Calculated properties

C6H7IN2S in P-1 / HSE / calculated band gap Eg 2.20 eV
Ca2CuScO3Se in P4/nmm / HSE / calculated band gap Eg 2.60 eV
K3Li2PbF9 in P-3m1 / HSE / calculated band gap Eg 3.89 eV
ZnSnSbP in Cc / GW (G0W0@r2SCAN) / calculated band gap Eg 0.89 eV
InTi2F8 in Immm / HSE / calculated band gap Eg 0.00 eV
Zr5Ge3B in P63/mcm / r²SCAN / calculated band gap Eg 0.00 eV
NaLi2CuS2 in Ibam / HSE / calculated band gap Eg 3.47 eV
NbPtTe5 in Cmcm / HSE / calculated band gap Eg 0.00 eV